Computed values

Compound, Symmetry, System, Functional, Remark, Result
O-site Cl dopant in a-InGaZnO₄ (3 K/ps quench), -, "at an O site originally bonded to Ga at 1.84 Å, In at 2.06 Å, In at 2.12 Å", HSE06 (relaxed in HSE06), a learned potential made the glass; not checked against measurements; one site in one model, "Fermi level, counted upwards from the conduction band minimum, at which the ion takes two electrons and parts into a neutral O vacancy and a distant ion (charge +1) 0.24 eV"
"BP on WSSe in AbA Ca stacking, WSSe ordered Se-W-S from the bottom", -, "sites lettered from the bottom, anions in capitals, strained to a common lattice", optB86b-vdW, not checked against measurements, E_VBM − E_vac (top side) -5.321 eV; conduction band edge with respect to the vacuum level above the slab -4.345 eV
reconstructed F-terminated a-SiO₂ surface, -, "one impact of a neutral 25 eV F atom, incident along the normal, on a line that passes 0.56 Å from F 1.4 Å below the top and 0.92 Å from Si 2.3 Å below the top, slab at 0 K, at the moment of the greatest force on the projectile", r²SCAN molecular dynamics, "the slab is thin for this impact; one trajectory, not a mean; a learned potential made the glass", projectile depth coordinate measured from the host's highest atom (positive into the solid) 0.55 Å
Al2SbAs, P-4m2, "Cr on Al's site, an ordered alloy", r²SCAN+rVV10 with HSE06 band edges, this method missed its lab check on levels, ZPL for capture of a valence-band hole (initial charge state -1) 1.00 eV; Franck–Condon shift for hole capture at charge -1 0.15 eV; mean energy of the phonons coupled to hole capture by a centre of charge -1 26 meV; lower-bound Huang-Rhys factor for capture of a hole by the defect with charge -1 5.8; classical barrier for nonradiative hole capture in charge state -1 1.23 eV; emission bandwidth at 300 K for hole capture by a center of charge -1 0.21 eV
otherwise hydrogen-covered silicon (110) surface, -, "reaction SiHCl3(g) → SiCl3* + H* (dissociative adsorption) at two top atoms that face each other across a trough (bare Si and bare Si), 1.25 nm² cell", transition-state theory on HSE06-D3(BJ)//r²SCAN+rVV10, r2SCAN+rVV10 missed its lab check on barriers, "log10(rate/s⁻¹) per free site from the gas at 1 Torr, 400 °C 3.7; log10(rate/s⁻¹) per free site from the gas at 1 Torr, 600 °C 3.4; log10(rate/s⁻¹) per free site from the gas at 1 Torr, 800 °C 3.2; log10(rate/s⁻¹) per free site from the gas at 1 Torr, 1000 °C 3.2; log10 k_ads→TS (k in s⁻¹) at 400 °C 11.1; log10 k_ads→TS (k in s⁻¹) at 600 °C 11.4"
CH₃OH on Ru(10-15) with 2.4 Me-amd nm⁻² preadsorbed, -, "1.69 nm² cell, Me-amd: N,N'-dimethylacetamidinate", RPBE//rev-vdW-DF2, the same calculation in rev-vdW-DF2 missed its lab check on clean surfaces; the clean surface's cell may differ in width, change in adsorption energy relative to the clean surface (positive = weaker binding) 0.68 eV
a-InGaZnO (In:Ga:Zn = 2:1:1), -, "O atom (bonded to 2 In, 1 Ga and 1 Zn; 2.38 Å from the defect) at an O vacancy holding one H (charge -1; as H on metal; the missing O was bonded to 1 In, 2 Ga and 1 Zn; nearest metals Ga at 1.6 Å, Ga at 1.6 Å, Zn at 2.1 Å, In at 2.1 Å and In at 3.7 Å)", HSE06 on r²SCAN geometries, "such values missed their lab check; a learned potential made the glass; it may ionize in a larger cell; metals trap two of the electrons, and in HSE06 such forms are almost never as stable as charge +1", nuclear quadrupole coupling constant C_Q of ¹⁷O -1.18 MHz
non-crystalline MgSiO₃, -, "one Ne atom, at one cell's lowest site, centred 2.7 Å from the nearest atom of the undisturbed glass, closest contact Ne to O 2.83 Å", r²SCAN+rVV10, not checked against measurements; a learned potential made the glass; bonds of the glass change; counted from a lower form of the glass, "ΔE_sol (free gas → dissolved state, negative if exothermic) -0.14 eV; ZPE correction to E_sol 0.01 eV"
amorphous In-Zn oxide (In:Zn = 2:1), -, "O atom (neighbours In at 2.10 Å (which has 4 O), In at 2.11 Å (5 O), In at 2.17 Å (5 O); 1.89 Å from the defect) at an O vacancy (charge +2; the missing O was bonded to 2 In and 1 Zn; nearest metals In at 2.4 Å, Zn at 2.6 Å, In at 2.8 Å, In at 3.0 Å and In at 3.1 Å), 1 eV broadening, energy scale calibrated to ZnO's measured peak", r²SCAN with half a core hole, not checked against measurements; a learned potential made the glass, oxygen K-edge photoabsorption cross section at peak 1 of 2 1.27 Mb; peak absorption cross section at the oxygen K edge (2nd peak out of 2) 0.87 Mb
gaseous VH(OEt)3⁻, -, "triplet, anion of: triethoxohydridovanadium", r²SCAN-D4//ωB97X-D3(BJ), "the singlet is spin-contaminated, so the true gap is probably about twice this", relative electronic energy of the singlet (triplet = 0) 0.56 eV
HBr-modified α-MoO₃(010) (10.8 molecules/nm² adsorbed on the bare surface), -, "removal of one surface atom as H2O(g), 1.29 nm² cell", r²SCAN+rVV10, "not checked against measurements; a rebuilt layer, which a real surface needn't reach; an upper bound; the slab may be too thin", "lowest removal energy found among the sites, with any ligands supplied by the surface 0.99 eV"
non-crystalline SnO₂, -, "reaction Sn-O + CH3OH → Sn-OCH3 + H-O of one molecule with one Sn-O bond, at one 1.92 Å bond picked for a low transition state, with the attacked Sn bonded to 6 O, and the leaving O to 2 Sn at an angle of 140° to the bond, at the transition state", r²SCAN+rVV10, a learned potential made the glass; other bonds change too; the attacked bond doesn't fully break, Bader charge on the attacked Sn atom 2.55 e; atoms-in-molecules (AIM) net charge of the leaving oxygen -1.28 e; Bader charge q of the O from the incoming molecule -1.20 e; Bader charge on the transferred H atom 0.65 e
w-aluminum nitride, -, "Ga_Al-v_N complex, net spin 0 μB at charge +1 and 1 μB at charge 0", DD-r²SCAN + one-dimensional multiphonon theory with HSE06 coupling, "from an extrapolated curve; other routes probably dominate; such values missed their lab check badly, and real capture can be far faster", "σn (direct multiphonon, 300 K, q = +1) 2e-18 cm²"
the aqueous cleavage of the Si-O bond of Si-OH at a bridgehead of the cage Si(OSiH2O)3SiH (a cluster model of SiO2) by acid hydrolysis with H3O⁺, -, "3 further explicit waters, etchant at 1 mol/L, associative path", ωB97M-V/SMD//B3LYP-D4, "this method missed its lab check; probably too high, as the hydronium must stay beside the bond", "ΔG‡ at 25 °C (maximum rise in G from the reactants or any prior minimum) 83.5 kJ mol⁻¹; base-10 logarithm of the per-bond Eyring rate in s⁻¹ at 25 °C and an etchant concentration of 1 mol L⁻¹ -1.8; common logarithm of the per-bond second-order rate constant k2 in L mol⁻¹ s⁻¹ (Eyring theory, 25 °C, infinite dilution) -1.8"
hexagonal boron nitride, -, "Mg_B-v_N complex, at the measured lattice, charge -1, spin 1/2, about Cs symmetry, nucleus: B with 2 N at 1.46 to 1.55 Å, with the most spin, mean of 2 alike", r²SCAN on HSE06 geometries, -, CQ(¹¹B) 1.93 MHz; ∫(ρ↑ − ρ↓) dV over the atom's Voronoi cell 0.290 electrons
"hexafluorobutadiene adsorbed on hydroxylated monoclinic HfO2(001), with 7.6 bridging OH per nm²", -, "coverage 0.95 per nm², intact", r²SCAN+rVV10, "at best metastable, as a reacted form is lower in r2SCAN+rVV10", net atoms-in-molecules (Bader) charge on the adsorbate -0.15 e; ΔE_vac on adsorption 0.55 eV
F-43m InSb host with germanium incorporated at 1.56% of the antimony lattice positions (2.3×10²⁰ cm⁻³), -, "periodic array of neutral dopants, at the undoped r2SCAN+rVV10 lattice, no spin-orbit coupling", r²SCAN, not checked against measurements, number of delocalised holes introduced per dopant 1
the gas-phase abstraction Hf(CH3O)4 + F → Hf(CH3O)3(HCHO) + HF, -, -, PW6B95-D3(BJ)//ωB97X-D3(BJ), the same calculation in ωB97M-V missed its lab check on activation energies; the saddle lies below the separated products, doublet TS enthalpy relative to isolated reactants (T = 298 K) -182.9 kJ mol⁻¹
HZO, "Pc, no. 7", "W_Hf-Y_Zr complex, polar orthorhombic phase, Hf and Zr in alternate (001) planes, charge -1, spin 1, about C1 symmetry", PBEsol on HSE06 geometries, -, combined contribution of all hafnium atoms to the net spin magnetisation 0.05 electrons; combined contribution of all oxygen atoms to the net spin magnetisation 0.48 electrons; combined contribution of all tungsten atoms to the net spin magnetisation 1.37 electrons; combined contribution of all yttrium atoms to the net spin magnetisation 0.01 electrons; combined contribution of all zirconium atoms to the net spin magnetisation 0.10 electrons
excess W atom in non-crystalline W₆₄B₂₀N₁₆, -, "relaxed from the largest voids, mean over sites", RPBE on r²SCAN geometries, not checked against measurements; a learned potential made the glass, insertion energy relative to bulk W 0.71 eV
β-Ga2O3, C2/m, "Pt on Ga's site, charge 0, spin 1/2, on the Ga site with 6 O at a mean 2.00 Å, about C1 symmetry, nucleus: Ga with 6 O at 1.89 to 2.11 Å, 3.1 Å from the atom with the most spin", r²SCAN on HSE06 geometries, the isotropic part lacks core polarization; in a test radical the isotropic part was over 25% off the all-electron value, isotropic hyperfine parameter a(⁶⁹Ga) -22.7 MHz; dipolar hyperfine coupling T(⁶⁹Ga) (A∥ = A_iso + 2T) 0.75 MHz
Au(111) (clean surface), -, "ordered monolayer of the carboxylic acid C12H22O2 (R-COOH → RCOO* + ½ H2, R = undec-10-enyl), 5.49 molecules per nm², 2 per cell", optB88-vdW on rev-vdW-DF2 geometries, this kind of calculation missed its lab check; such changes were mostly too negative; noisy by about 0.05 eV; without the herringbone reconstruction, work function shift relative to the uncoated surface -0.61 eV
adsorbate-free Ta (110) facet, -, "surface Ta atom (bonded to 10 Ta, and to N of the adsorbate; 0.3 Å above the adsorbate-free surface's top heavy atom; one of 4 alike) beside the adsorbed product of the step Ti(NMe2)4 → Ti(NMe2)3* + NMe2*, coverage 0.81 per nm²", r²SCAN ΔSCF on r²SCAN+rVV10 geometries, "its lab check passed, but had no case like this; the product may have lower forms", "Ta 4f7/2 core-level binding energy (CLBE, Fermi-level reference, aligned to one measured peak) 22.16 eV; Ta 4f7/2 BE shift from the substrate signal 0.59 eV; Ta 4f7/2 XPS shift due to initial-state effects, measured from the substrate's own peak 0.64 eV; ΔBE_final(Ta 4f7/2) vs. substrate peak -0.05 eV"
gaseous PtCl2(tmeda)⁺, -, "doublet, cation of: dichloro(tetramethylethylenediamine)platinum", ωB97X-D3(BJ), -, Hirshfeld charge on Pt 0.46 e; Hirshfeld charge q(Cl) per atom -0.12 e; Hirshfeld charge on the tetramethylethylenediamine ligand 0.77 e; unpaired spin population on platinum from Hirshfeld analysis 0.55; Hirshfeld spin population on each Cl atom 0.21; Hirshfeld spin population on the tetramethylethylenediamine ligand 0.03
"onefold-coordinated O dangling bond (one Si neighbour) near the interface of SiO₂ on Si(001), model 3", -, "5.3 Å into the amorphous SiO2 from interface 1, total charge 0, reaction: O-H → bare O + H on a nearby anion", HISS, one path at one site in one model; not checked against measurements, "activation energy of the forward reaction 3.08 eV; activation energy for the reverse reaction, Ea,r 0.52 eV; reaction energy ΔEr (EFS − EIS) 2.57 eV"
V_N–2H complex near the interface of Si₃N₄ on the polar GaN faces, -, "5.1 Å into the amorphous Si3N4 from interface 1, the Ga face, (0001), of GaN against Si3N4", HSE06, one site in one model; includes a wider rearrangement of the stack; its rebonding leaves an atom further out short of a bond; the passivant doesn't stay bonded at the defect; not checked against measurements, "energy required to remove 2 H as free atoms, with the charge staying at +3 6.56 eV; binding energy relative to 2 atomic H (positive if bound), EF = 0 at the GaN VBM 6.56 eV"
(2×2) phase of fcc-site O on Ir(111) at 1/4 ML coverage, -, "surface Ir atom (bonded to 9 Ir, and to Nb of the adsorbate; 1.3 Å below the adsorbate-free surface's top heavy atom) beside reacted NbCl5 (split into Cl4Nb (on Ir and O) and Cl (on Ir)), coverage 0.98 per nm²", RPBE ΔSCF on r²SCAN+rVV10 geometries, "its lab check passed, but had no case like this; other products may be lower", "Ir 4f7/2 core-level binding energy (CLBE, Fermi-level reference, aligned to one measured peak) 60.50 eV; Ir 4f7/2 BE shift from the substrate signal -0.31 eV"
α-aluminum oxide, "R-3c, no. 167", "Cᵢ defect, in its lowest form at each charge", r²SCAN, a doubtful state; not checked against measurements, "(0/-) charge transition level above the VBM 4.06 eV; rate of change with pressure of ET − EV for the (0/-1) level 6 meV/GPa; pressure coefficient of the (0/-1) transition level relative to the conduction band, as depth below the CBM 44 meV/GPa"
rhodium silicide, "Pnma, no. 62", "Na diffusion by exchange with a vacancy, on Si's site, paired with a vacancy of Si, axes b < a < c", optB86b-vdW on r²SCAN geometries, not checked against measurements; activation energies built on it missed their lab check, migration barrier Em (∥ [010]) 1.20 eV; upper bound on the 3D migration barrier 2.03 eV; energy of the highest solute–vacancy exchange transition state above the lowest-energy solute–vacancy pair 0.45 eV
"Cr adatom on monolayer 1H-MoS₂ (free-standing, one S vacancy in the upper face) under 2% biaxial tension", -, at the transition state for passing through, r²SCAN+rVV10, the top is a crossing of two electronic states, E_def(sheet) 4.36 eV
H-covered Ge(001)-2×1, -, "reaction GeH3SiH3(g) + H* → SiH3* + GeH4(g) (exchange with a surface group; the molecule's Si atom gives one of its own H atoms to the leaving group, and takes the surface's) at a surface Ge atom, 2.56 nm² cell", transition-state theory on rev-vdW-DF2//r²SCAN+rVV10, not checked against measurements; a higher saddle may lie on the way; a lower path may exist, "log10(rate/s⁻¹) per free site from the gas at 1 Torr, 300 °C -14.2; log10(rate/s⁻¹) per free site from the gas at 1 Torr, 400 °C -11.7; log10(rate/s⁻¹) per free site from the gas at 1 Torr, 500 °C -9.7; log10 k_ads→TS (k in s⁻¹) at 300 °C -5.6; log10 k_ads→TS (k in s⁻¹) at 400 °C -2.8; log10 k_ads→TS (k in s⁻¹) at 500 °C -0.6"
"BaZrO₃ (perovskite, 8 f.u.) with 1 Zn-for-Zr and 2 Ta-for-Zr substitutions", -, "lowest arrangement found, stress-free, space group P4/m, pseudocubic axes a ≤ b ≤ c", LDA, the same calculation in r2SCAN+rVV10 missed its lab check, soft-mode frequency along the a axis 116 cm⁻¹; frequency of the b-polarised soft phonon 74 cm⁻¹; soft phonon frequency for polarization along c 74 cm⁻¹; Δε_soft/ε_ion along a 0.22; ratio of the soft-mode dielectric strength to the ionic permittivity along b 0.20; c-axis soft-mode contribution normalized to the c-axis ionic dielectric constant 0.20